Q: What does PBEsol give for CoYGe (P6₃/mmc, hexagonal) (in the UCoGe lattice)?
A: The electronic density of states near the Fermi level (within about 0.2 eV) is 0.622 states/eV per atom and the highest spin magnetic moment among all atomic sites is 0.000 μB.

Q: What does PBEsol give for Zn3Pb5S8 (Pm)?
A: The computed band gap Eg is 0.73 eV.

Task: estimate the v2-sregTM result for IrMn₂O₄ (Imma, orthorhombic) (Imma site ordering, fraction of unlike pairs = 46%) (remark: not the ground state).
Answer: highest spin magnetic moment among all atomic sites 4.382 μB

Q: What does LDA give for TaZr₂HfSe₈ (P2/m, monoclinic) (remark: doubtful: it includes the strain energy of another functional's geometry)?
A: The ΔHf is -1.18 eV atom⁻¹.

Task: estimate the LDA result for In₂TeS (P4/mmm, tetragonal).
Answer: volume per atom 24.9 Å3/atom

Task: estimate the vdW-DF3-opt2 result for K2BrI (P4/mmm).
Answer: computed band gap Eg 3.95 eV

Q: What does MACE-MPA-0 (machine-learned potential) give for Mg5OSe4 (Immm)?
A: The ΔHf is -1.36 eV atom⁻¹.

Q: What does PBEsol give for 4H-ZnS ([0001] axis strained uniaxially by -1%)?
A: The total (electronic + ionic) dielectric constant is 8.9.
In the lab, unstrained ZnS (cubic, F-43m) shows a static permittivity of 8.4.